Relaxed structures from a DFT study of RuCp2 adsorbed on bare anatase TiO2(101)

They can include metastable forms and reference structures, such as a clean host or a free molecule. Learned potentials proposed many of the starting structures, and made any amorphous part.

A slab (C10H10O96RuTi48), relaxed in r2SCAN+rVV10 with the first 36 atoms held:
165
Lattice="11.3252 0 0 0 10.2475 0 0 0 34" pbc="T T F"
O 3.773 1.525 5
O 7.548 1.525 5
O 11.323 1.525 5
O 1.885 6.649 5
O 5.661 6.649 5
O 9.436 6.649 5
O 1.886 3.627 5.66
O 5.661 3.627 5.66
O 9.436 3.627 5.66
O 3.773 8.751 5.66
O 7.548 8.751 5.66
O 11.323 8.751 5.66
Ti 3.774 3.12 5.878
Ti 7.549 3.12 5.878
Ti 11.324 3.12 5.878
Ti 1.886 8.243 5.878
Ti 5.661 8.243 5.878
Ti 9.436 8.243 5.878
Ti 3.773 0.345 6.408
Ti 7.548 0.345 6.408
Ti 11.323 0.345 6.408
O 3.773 5.083 6.402
O 7.548 5.083 6.402
O 11.323 5.083 6.402
Ti 1.885 5.469 6.408
Ti 5.66 5.469 6.408
Ti 9.435 5.469 6.408
O 1.886 10.207 6.402
O 5.661 10.207 6.402
O 9.436 10.207 6.402
O 3.773 2.171 7.378
O 7.549 2.171 7.378
O 11.324 2.171 7.378
O 1.886 7.295 7.378
O 5.661 7.295 7.378
O 9.436 7.295 7.378
O 1.886 5.041 8.451
O 5.661 5.04 8.451
O 9.435 5.041 8.451
O 3.773 10.163 8.452
O 7.548 10.163 8.452
O 11.323 10.162 8.453
Ti 3.774 1.668 9.322
Ti 7.548 1.668 9.322
Ti 11.323 1.666 9.321
Ti 1.886 6.793 9.321
Ti 5.661 6.793 9.322
Ti 9.436 6.793 9.321
O 1.886 2.068 9.372
O 5.661 2.068 9.371
O 9.436 2.068 9.371
O 3.773 7.193 9.37
O 7.548 7.193 9.37
O 11.323 7.193 9.37
O 3.773 3.564 9.941
O 7.548 3.564 9.941
O 11.323 3.564 9.941
O 1.886 8.688 9.946
O 5.661 8.688 9.946
O 9.436 8.688 9.946
Ti 1.885 3.949 9.989
Ti 9.436 3.949 9.989
Ti 5.661 3.951 9.991
Ti 3.773 9.074 9.993
Ti 7.548 9.074 9.993
Ti 11.324 9.072 9.996
O 3.774 0.608 10.845
O 7.548 0.608 10.845
O 11.323 0.606 10.846
O 1.885 5.733 10.844
O 5.661 5.732 10.844
O 9.436 5.733 10.844
O 1.886 3.528 11.957
O 5.661 3.528 11.96
O 9.435 3.528 11.957
O 3.772 8.649 11.963
O 7.55 8.649 11.963
O 11.323 8.646 11.967
Ti 3.774 0.184 12.814
Ti 7.547 0.184 12.814
Ti 11.323 0.18 12.812
Ti 1.886 5.313 12.81
Ti 5.661 5.31 12.813
Ti 9.436 5.313 12.809
O 1.886 0.57 12.86
O 5.661 0.571 12.863
O 9.436 0.57 12.861
O 3.773 5.698 12.86
O 7.549 5.698 12.86
O 11.323 5.698 12.862
O 3.774 2.067 13.433
O 7.548 2.066 13.433
O 11.324 2.066 13.43
O 1.886 7.188 13.446
O 5.661 7.19 13.438
O 9.436 7.188 13.447
Ti 1.885 2.465 13.477
Ti 5.661 2.469 13.485
Ti 9.437 2.465 13.477
Ti 3.774 7.591 13.491
Ti 7.548 7.591 13.491
Ti 11.324 7.587 13.501
O 1.885 4.221 14.347
O 9.436 4.221 14.347
O 5.661 4.223 14.35
O 3.773 9.346 14.354
O 7.549 9.346 14.354
O 11.324 9.345 14.355
O 1.885 1.973 15.423
O 5.661 1.974 15.432
O 9.437 1.973 15.423
O 3.781 7.095 15.438
O 7.54 7.096 15.438
O -0.001 7.092 15.45
Ti 1.884 3.811 16.376
Ti 5.661 3.804 16.397
Ti 9.438 3.812 16.376
O 3.774 4.197 16.385
O 7.547 4.197 16.386
O 11.324 4.2 16.388
Ti 3.773 8.929 16.396
Ti 7.549 8.929 16.396
Ti 11.324 8.93 16.393
O 1.887 9.321 16.39
O 5.661 9.319 16.394
O 9.435 9.32 16.391
Ti 1.886 1.031 16.926
Ti 5.661 1.028 16.933
Ti 9.437 1.032 16.926
Ti 3.777 6.15 16.942
Ti 7.544 6.151 16.942
Ti 11.324 6.154 16.969
O 1.889 5.648 17.147
O 9.434 5.649 17.145
O 3.773 0.525 17.155
O 7.549 0.525 17.155
O 11.324 0.529 17.151
O 5.661 5.644 17.165
O 1.887 2.635 17.793
O 5.661 2.629 17.805
O 9.435 2.635 17.793
O -0.001 7.773 17.812
O 3.767 7.758 17.808
O 7.554 7.758 17.809
H 1.892 4.284 19.474
H 9.421 4.286 19.474
H 1.886 7.013 19.46
H 9.435 7.016 19.454
C 1.848 4.939 20.331
C 9.465 4.942 20.329
C 1.844 6.371 20.326
C 9.473 6.375 20.321
Ru 11.319 5.656 21.254
C 1.792 4.504 21.689
C 9.516 4.511 21.689
C 1.788 6.815 21.68
C 9.527 6.821 21.675
H 1.784 3.479 22.025
H 9.521 3.486 22.026
H 1.776 7.843 22.009
H 9.542 7.849 22.002
C 1.756 5.663 22.524
C 9.555 5.67 22.521
H 1.713 5.667 23.602
H 9.596 5.676 23.599

A slab (C10H10O96RuTi48), relaxed in r2SCAN+rVV10 with the first 36 atoms held:
165
Lattice="11.3252 0 0 0 10.2475 0 0 0 34" pbc="T T F"
O 3.773 1.525 5
O 7.548 1.525 5
O 11.323 1.525 5
O 1.885 6.649 5
O 5.661 6.649 5
O 9.436 6.649 5
O 1.886 3.627 5.66
O 5.661 3.627 5.66
O 9.436 3.627 5.66
O 3.773 8.751 5.66
O 7.548 8.751 5.66
O 11.323 8.751 5.66
Ti 3.774 3.12 5.878
Ti 7.549 3.12 5.878
Ti 11.324 3.12 5.878
Ti 1.886 8.243 5.878
Ti 5.661 8.243 5.878
Ti 9.436 8.243 5.878
Ti 3.773 0.345 6.408
Ti 7.548 0.345 6.408
Ti 11.323 0.345 6.408
O 3.773 5.083 6.402
O 7.548 5.083 6.402
O 11.323 5.083 6.402
Ti 1.885 5.469 6.408
Ti 5.66 5.469 6.408
Ti 9.435 5.469 6.408
O 1.886 10.207 6.402
O 5.661 10.207 6.402
O 9.436 10.207 6.402
O 3.773 2.171 7.378
O 7.549 2.171 7.378
O 11.324 2.171 7.378
O 1.886 7.295 7.378
O 5.661 7.295 7.378
O 9.436 7.295 7.378
O 11.323 10.164 8.45
O 1.886 5.039 8.451
O 5.661 5.037 8.455
O 9.435 5.039 8.451
O 3.773 10.165 8.451
O 7.548 10.165 8.451
Ti 3.773 1.67 9.32
Ti 7.548 1.67 9.32
Ti 11.323 1.67 9.321
Ti 1.885 6.792 9.322
Ti 5.661 6.785 9.321
Ti 9.436 6.792 9.322
O 1.886 2.07 9.37
O 5.661 2.069 9.371
O 9.436 2.07 9.37
O 3.774 7.191 9.371
O 7.547 7.191 9.371
O 11.323 7.192 9.37
O 3.774 3.564 9.947
O 7.548 3.564 9.948
O 11.323 3.564 9.947
O 1.886 8.688 9.94
O 5.661 8.687 9.939
O 9.435 8.688 9.94
Ti 5.661 3.947 10.003
Ti 1.886 3.951 9.991
Ti 9.436 3.951 9.992
Ti 3.775 9.072 9.988
Ti 7.546 9.072 9.988
Ti 11.323 9.074 9.988
O 3.776 0.61 10.845
O 7.546 0.609 10.844
O 11.323 0.608 10.842
O 1.884 5.732 10.844
O 5.661 5.727 10.848
O 9.436 5.732 10.845
O 1.891 3.526 11.962
O 5.66 3.516 11.977
O 9.432 3.527 11.963
O 3.774 8.652 11.953
O 7.547 8.651 11.954
O 11.322 8.651 11.957
Ti 3.774 0.191 12.807
Ti 7.547 0.19 12.807
Ti 11.323 0.188 12.809
Ti 1.884 5.309 12.815
Ti 5.66 5.296 12.815
Ti 9.435 5.309 12.816
O 1.886 0.577 12.857
O 5.66 0.574 12.868
O 9.435 0.575 12.86
O 3.773 5.692 12.86
O 7.546 5.692 12.861
O 11.322 5.694 12.861
O 11.322 2.069 13.428
O 1.885 7.19 13.429
O 5.66 7.188 13.428
O 9.435 7.191 13.43
O 3.774 2.062 13.461
O 7.548 2.063 13.451
Ti 1.885 2.468 13.486
Ti 5.661 2.461 13.524
Ti 9.436 2.468 13.487
Ti 3.775 7.586 13.472
Ti 7.545 7.587 13.473
Ti 11.323 7.592 13.48
O 0.001 9.346 14.347
O 3.769 9.341 14.341
O 7.549 9.342 14.343
O 1.883 4.226 14.354
O 5.659 4.221 14.362
O 9.434 4.224 14.356
O 1.856 1.981 15.43
O 9.451 1.978 15.432
O 3.772 7.096 15.418
O 7.548 7.094 15.42
O 11.322 7.094 15.429
O 5.676 1.967 15.478
Ti 1.885 3.805 16.399
Ti 5.656 3.798 16.401
Ti 9.43 3.802 16.401
O 3.769 4.198 16.39
O 7.547 4.195 16.4
O 11.32 4.193 16.402
Ti 0 8.922 16.392
Ti 3.779 8.94 16.362
Ti 7.547 8.938 16.366
O 1.881 9.314 16.383
O 5.663 9.328 16.376
O 9.439 9.315 16.373
Ti 1.879 1.026 16.924
Ti 9.442 1.021 16.925
Ti 11.321 6.148 16.929
Ti 3.774 6.159 16.924
Ti 7.543 6.156 16.924
Ti 5.66 1.027 17.019
O 3.759 0.535 17.096
O 7.564 0.52 17.144
O 11.321 0.511 17.171
O 1.885 5.649 17.158
O 9.432 5.647 17.159
O 5.658 5.656 17.154
O 1.891 2.625 17.806
O 9.427 2.621 17.809
O 5.642 2.661 17.83
O 11.321 7.749 17.806
O 3.779 7.766 17.789
O 7.541 7.762 17.792
H 6.063 9.153 19.062
C 5.648 10.006 19.582
H 3.485 9.456 19.762
H 7.434 1.072 19.976
C 4.28 10.145 20.003
C 6.384 0.874 20.122
C 4.172 1.103 20.757
C 5.466 1.701 20.834
H 3.267 1.498 21.192
H 5.707 2.629 21.327
Ru 5.543 9.972 21.755
H 6.877 7.388 21.959
C 6.415 8.15 22.567
H 4.274 7.501 22.651
C 5.036 8.211 22.931
H 8.124 9.515 23.047
C 7.075 9.28 23.14
C 4.842 9.382 23.726
C 6.103 10.042 23.856
H 3.908 9.709 24.158
H 6.288 0.706 24.403
